First-principles data

With r²SCAN, we obtain for Ac3Cu4Si4 (Immm) a density of 7.56 g/cm³, an energy above competing phases of 34 meV/atom, a cohesive energy of 4.60 eV/atom and a states at Fermi level of 0.39 per eV per atom.
With r²SCAN, we obtain for Na11Sb3S16 (P1) a magnetic moment of 0.00 μB per atom.
Calculations on GdCuHg30Se8S24 (Cm) with r²SCAN+rVV10 (remark: the magnetic order is undecided) yield a largest atomic moment of 6.97 μB, a magnetisation of 0.05 T and a lead of parallel spins over the best other order of 0.0 meV per magnetic atom.
With HSEsol, we obtain for SrLaCdSbO6 (Pc) a calculated least direct gap of 4.16 eV, a calculated band gap with spin-orbit coupling of 4.16 eV, a density of 6.83 g/cm³ and an energy above competing phases of -20 meV/atom.
Calculations on the ZnF2·H2O (131) surface (Cmcm, No. 63) with r²SCAN yield a surface energy of 0.38 J/m².
Calculations on Zn2H2O (I-4m2) with r²SCAN yield a magnetic moment of 0.00 μB per atom.
Calculations on B3 O9 Sb1 Zn2 (P-3c1, No. 165) with r²SCAN+rVV10, averaged at 300 K yield a mean hole mass of 2.24 mₑ.
With r²SCAN, we obtain for Ba4 H6 Li1 Lu3 O6 (Im-3m, No. 229) a volume of 15.4 Å³ per atom.